DFT results

With HSE06 on r²SCAN geometries, we obtain for a Ga atom (neighbours O at 1.85, 1.87 and 1.95 Å; nearest metal Zn at 2.81 Å; 1.97 Å from the defect) with the most spin in its sphere at an O vacancy holding one H (charge 0; as H on metal; the missing O was bonded to 2 Ga and 1 Zn; nearest metals Zn at 1.9 Å, Ga at 2.0 Å, Ga at 2.0 Å, Zn at 2.5 Å and Ga at 3.3 Å) in a-GaZnO (Ga:Zn = 1:2) (remark: a learned potential made the glass; it may ionize in a larger cell; this form is never the stable one in HSE06) a site-projected s spin magnetisation (PAW sphere) of 0.125 electrons, a np↑ − np↓ within the atomic PAW sphere of 0.112 electrons and an on-site d spin population (PAW sphere) of 0.013 electrons.